DFT results

Compound  System  Theory  Remark  Mean polar displacement of Mg along a [Å]  Mean polar displacement of Mg along b [Å]  Mean polar displacement of Mg along c [Å]  Ionic polarization from formal charges [μC/cm²]
Cd-doped rock-salt MgO (8 Cd replacing Mg in 16 formula units)  one special quasirandom structure, stress-free, space group P1, pseudo-cubic axes ordered a ≤ b ≤ c  r2SCAN+rVV10  not checked against measurements; includes local shifts around the defects  0.002  0.001  0.004  0.1